1. the reactant complex of the gas-phase abstraction Ir(Me-amd)(CO)2 + CH3 → Ir(CH3NC(CH3)NCH2)(CO)2 + CH4, doublet; Me-amd: N,N'-dimethylacetamidinate: r2SCAN-D4//ωB97X-D3(BJ) (remark: not checked against measurements) enthalpy relative to the separated reactants at 298 K -6.0 kJ/mol
2. the gas-phase dissociation Ru(NH2)(hfac)(CO)2⁻ → Ru(NH2)(CO)2 + hfac⁻, hfac: hexafluoroacetylacetonato: ωB97M-V//ωB97X-D3(BJ) (remark: not checked against measurements) energy of dissociation at 0 K 1.62 eV